Computed values

At the DFT-PBE level, MnPdTe<sub>2</sub> [P-3m1] (uniaxial ε_[0001] = -1.5%, ε<sub>⊥</sub> = 0) shows a net magnetization of 0.86 Bohr magnetons per atom. According to MACE-MPA-0 (machine-learned potential), Ir<sub>6</sub>GeSi<sub>2</sub> [P-62m] has a ΔE<sub>f</sub> of -0.20 eV atom⁻¹. At the DFT-PBE level, InSe [Pnnm] shows a G<sub>VRH</sub> of 13.81 GPa, a Young's modulus (Voigt–Reuss–Hill average) of 32.81 GPa, a ν<sub>VRH</sub> of 0.188, a polycrystalline longitudinal elastic wave velocity v<sub>l</sub> of 2.536 km/s and a transverse sound velocity v<sub>t</sub> of the polycrystalline aggregate of 1.572 km/s. According to MACE-MPA-0 (machine-learned potential), SrPt<sub>3</sub>O<sub>6</sub> [Cmmm] has an atomic volume of 12.7 Å3/atom.